DFT results

[sX-LDA] Tl2Fe3S4 (space group C2/m, no. 12), neutral antisite Fe on the Tl sublattice, periodic cell with 36 atoms: net spin magnetization integrated over the cell = 51 μB, maximum local spin moment = 3.821 μB
[DFT (PBEsol)] Li5NbO5 (space group C2/c, no. 15), neutral Nb monovacancy, periodic cell with 44 atoms: net spin magnetization integrated over the cell = 3 μB, maximum local spin moment = 0.564 μB
[hybrid DFT (HSE06)] scheelite LiYF4, neutral Y monovacancy, periodic cell with 24 atoms: net spin magnetization integrated over the cell = 3 μB, maximum local spin moment = 0.502 μB
[TASK] KLi2As (space group Pmmn, no. 59), Mn incorporated on the Li sublattice, 1-in-32 replacement: net spin magnetization integrated over the cell = 4 μB, maximum local spin moment = 4.012 μB